monoclinic TaMoSe4 (Cm, No. 8), 2D sheet, 1L
functional: rev-vdW-DF2
work function: 5.61 eV

orthorhombic CoNiGe2 (Pmc21, No. 26), (010) face, 5.9 Å thick
functional: DFT (PBEsol)
work function: 4.42 eV

orthorhombic BaSi (Cmcm, No. 63), (100) face, 12.3 Å thick
functional: BLYP
work function: 1.39 eV

rhombohedral VSiC2 (R3m, No. 160), (11-20) face, 7.7 Å thick
functional: DFT (PBEsol)
work function: 4.52 eV